Calculated properties

| compound | symmetry | case | functional | remark | Fermi velocity averaged over the Fermi surface [10⁵ m/s] |
|---|---|---|---|---|---|
| CaPt₂Al | P4/mmm | - | r2SCAN meta-GGA | doubtful | 4.815 |
| Hf₂InN | R3̄m | +2% uniaxial strain along [11-20], other dimensions held | r2SCAN meta-GGA | doubtful | 4.676 |
| Ti₃Sn | Pm3̄m | -1.6% biaxial strain in the (001) plane | WC | - | 1.865 |
| hexagonal close-packed Rh | - | - | r2SCAN meta-GGA | doubtful | 3.888 |
| hcp Pt | - | - | vdW-DF-cx | doubtful | 3.547 |
| Ag₃Cd | Pm3̄m | on the lattice of Ag3In | DFT (PBEsol) | doubtful | 12.71 |
| HfPd₂In | P4/mmm | - | SCAN | doubtful | 5.663 |
| AsSe₂ | P3̄m1 | - | HSE12s | doubtful | 8.308 |
| AuPTe | Cm | +2.4% uniaxial strain along [010], other dimensions held | HSE06 hybrid DFT | doubtful | 7.574 |
| FeS | P6₃/mmc | - | r2SCAN meta-GGA | doubtful | 2.763 |